When thermal ALD of CuAl2 on Al-terminated θ-CuAl2(001) from Cu(hfac)(cod), then Al(C2H5)3 (doses: 10 Pa for 2 s then 100 Pa for 10 s, with 5 s purges, cod: 1,5-cyclooctadiene, hfac: hexafluoroacetylacetonate) is calculated with a mean-field microkinetic model on r²SCAN+rVV10//rev-vdW-DF2 (worse than guessing on published processes) (remark: this model missed its lab check; the precursor already loosens a ligand as it lands; the model has no sink for the precursor's carbon, so any that stays limits growth; saturation is unsure, as dense layers rebuild the surface; no growth of CuAl2, with solid C favoured; that may be false, as this functional puts deposition too far uphill; the co-reactant alone keeps depositing its own metal), the net areal density of Al atoms added per cycle at 400 °C is 0.00 atoms/nm² and the net areal density of Cu atoms added per cycle at 400 °C is 0.00 atoms/nm².
We ran a mean-field microkinetic model on optB88-vdW//rev-vdW-DF2 (worse than guessing on published processes) on the three-pulse thermal ALD process for NiAl with Ni(CO)₄ first, Al(CH₃)₃ second and H₂ third on Al-terminated NiAl(100) (doses: 10 Pa for 2 s then 100 Pa for 10 s then 100 Pa for 10 s, with 5 s purges) (remark: this model missed its lab check; growth from the precursor alone may be false; the model has no sink for the precursor's carbon, so any that stays limits growth; saturation is unsure, as dense layers rebuild the surface; unlimited, CVD-like growth from an endless supply of gas, off the film's composition, with solid C favoured; the precursor alone deposits more if its residues can form a compound; not yet steady) and found that its net areal density of Al atoms added per cycle at 100 °C is 0.0057 atoms/nm² and its net areal density of Ni atoms added per cycle at 100 °C is 0.35 atoms/nm².
When thermal ALD of CuAl on Al/Cu-terminated η2-CuAl(001) (axes b < c < a) from Cu(dmap)2, then Al(CH3CH(CH2)CH3)3 (doses: 10 Pa for 2 s then 100 Pa for 10 s, with 5 s purges, dmap: 1-dimethylamino-2-propoxide) is calculated with a mean-field microkinetic model on RPBE//rev-vdW-DF2 (worse than guessing on published processes) (remark: this model missed its lab check; growth from the precursor alone may be false; the precursor already loosens a ligand as it lands; the model has no sink for the precursor's carbon, so any that stays limits growth; saturation is unsure, as dense layers rebuild the surface; unlimited, CVD-like growth from an endless supply of gas, off the film's composition; not yet steady), the net areal density of Al atoms added per cycle at 200 °C is 0.0088 atoms/nm² and the net areal density of Cu atoms added per cycle at 200 °C is 0.78 atoms/nm².
When thermal ALD of ZrAl3 on Al-terminated D023-ZrAl3(110) from ZrCl4, then Al(N(CH3)2)3, then H2 (doses: 10 Pa for 2 s then 100 Pa for 10 s then 100 Pa for 10 s, with 5 s purges) is calculated with a mean-field microkinetic model on r²SCAN+rVV10//rev-vdW-DF2 (worse than guessing on published processes) (remark: this model missed its lab check; saturation is unsure, as dense layers rebuild the surface; no growth of ZrAl3, with solid AlN favoured; that may be false, as this functional puts deposition too far uphill), the net areal density of Al atoms added per cycle at 100 °C is 0.00 atoms/nm² and the net areal density of Zr atoms added per cycle at 100 °C is 0.00 atoms/nm².